Calculated properties

HISS predicts that a Si dangling bond with mixed back-bonding (two O, one Si) near SiO2-covered Si(111) (1.4 Å into the amorphous SiO2 from interface 1, total charge 0, reaction: Si• + NH3 → Si-NH2 + H) (remark: one path at one site in one model; the released atom ends up bonded, not free; an end point may not be fully relaxed; the path dips below its end; not checked against measurements) has an energy of the final state with respect to the neutral dangling bond plus free NH3 of -0.71 eV.
r2SCAN+rVV10 gives a trivalent silicon center bonded to one Si and two O atoms near the interface in SiO2-covered Si0.75Ge0.25(110) strained to match Si (1.4 Å into the amorphous SiO2 from interface 1, total charge 0, reaction: Si• + NH3 → Si-NH2 + H) (remark: one path at one site in one model; the released atom ends up bonded, not free; an end point may not be fully relaxed; the path dips below its end; not checked against measurements) an energy of the final state with respect to the neutral dangling bond plus free NH3 of -0.52 eV.
RPBE gives Si dangling-bond defect backed by Ge, O and Si, one each, near the interface of HfO2/SiO2 on Si0.75Ge0.25(001) strained to Si (0.6 Å into the Si0.75Ge0.25 from interface 1, the upper (001) face of Si0.75Ge0.25 against SiO2, total charge 0, reaction: Si• + NH3 → Si-NH2 + H) (remark: one path at one site in one model; the bonds that change differ from those named; the released atom ends up bonded, not free; the products have a lower arrangement; not checked against measurements) an energy of the final state with respect to the neutral dangling bond plus free NH3 of 0.93 eV.
r2SCAN+rVV10 predicts that a Si dangling bond (backed by three Si, a model of the Pb1 centre) near the interface of Si4O5N2 on (001)-oriented Si (1.0 Å into the Si from interface 2, total charge 0, reaction: Si• + NH3 → Si-NH2 + H) (remark: one path at one site in one model; the bonds that change differ from those named; the released atom ends up bonded, not free; not checked against measurements) has an energy of the final state with respect to the neutral dangling bond plus free NH3 of 0.25 eV.